VRhIn₂Zn₂O₉ (Cm) | hybrid DFT (HSE06) | highest vibration at Γ, without the longitudinal shift, in HSE06: 887 cm⁻¹ | scattering efficiency of the strongest Raman line above 50 cm⁻¹ in HSE06: 171.9 10⁻⁹ per cm and steradian | scattering efficiency of all the Raman lines above 50 cm⁻¹, longitudinal ones aside, in HSE06: 886.6 10⁻⁹ per cm and steradian | share of the strongest Raman line in the spectrum's area, in HSE06: 19 % | frequency of the strongest Raman line in HSE06: 887 cm⁻¹
wurtzite BeS | hybrid DFT (HSE06) | theoretical band gap: 4.6 eV; vs measured: BeS (F-43m): band gap = 5.5 eV